| Formula | Symmetry | Case | Theory | Remark | Result |
|---|---|---|---|---|---|
| Pb2CdSn2S5 | R-3m | - | DFT (r2SCAN) | - | hole conductivity effective mass (directional harmonic mean) 0.225 mₑ |
| stannite Cu2CdSnSe4 | - | [100] axis strained uniaxially by -2% | BEEF-vdW | - | strain energy Es 0.995 meV atom⁻¹; uniaxial tensile stress (negative in compression) -0.594 GPa |
| HfWCSi | R3m | - | DFT (r2SCAN) | - | ⟨vF⟩ 3.683 10⁵ m/s |
| tetragonal CaWO4 | - | [001] axis strained uniaxially by +3% | vdW-DF3-opt1 | - | calculated band-gap energy 4.08 eV |
| Cu2BaNb2O7 | I4/mmm | - | MACE-MPA-0 (machine-learned potential) | - | lowest ω_opt(Γ) (< 0 if imaginary) -117.3 cm-1 |
| Mg2ZnCdSeTe3 | Pm | - | DFT-PBEsol | - | hole conductivity effective mass (directional harmonic mean) 0.361 mₑ |
| ScCsSe2O8 | P-3m1 | in the unit cell of ScTlSe2O8 | mTASK | doubtful | hole conductivity effective mass (directional harmonic mean) 2.664 mₑ |
| IrNiCu2 | C2/m | -1% (100) biaxial strain | DFT (r2SCAN) | - | V/N 11.9 Å3/atom |
| Sc2O3 | Pbca | - | DFT (r2SCAN) | - | hole conductivity effective mass (directional harmonic mean) 1.418 mₑ |
| Pb6Cd4Se4TeS5 | Pm | -4.5% strain along [100], no Poisson relaxation | DFT-PBEsol | doubtful: two programs disagree under PBEsol | strain energy Es 16.88 meV atom⁻¹ |
| SbIn3S4Te2 | Cm | [001] axis strained uniaxially by -0.8% | hybrid DFT (HSE06) | - | calculated minimum direct band gap 2.316 eV |
| A15 V3Sn | Pm-3n | -3.6% strain along [111], no Poisson relaxation | BEEF-vdW | - | electronic density of states near the Fermi level (within about 0.2 eV) 1.506 states/eV per atom; strain energy Es 11.12 meV atom⁻¹; uniaxial tensile stress (negative in compression) -6.984 GPa |